[rev-vdW-DF2] O(ads) on the (Co,Si)-terminated (110) face of CoSi2, O areal density 1.2 nm⁻², minimum-energy site: height of O relative to the top atomic plane of the clean surface = 1.06 Å, shortest d(O–Si) = 1.70 Å, Bader charge on O = -1.56 e
[rev-vdW-DF2] interstitial O in the Ru(10-10) subsurface, 4.3 O/nm² adlayer (3 per cell), weakest-bound atom placed in its most stable position at most 2.15 Å beneath the surface, all others adsorbed: height of O relative to the top atomic plane of the clean surface = -0.63 Å, shortest d(O–Ru) = 1.96 Å, distance from O to its nearest O neighbor in the adlayer = 2.42 Å, Bader charge on O = -0.89 e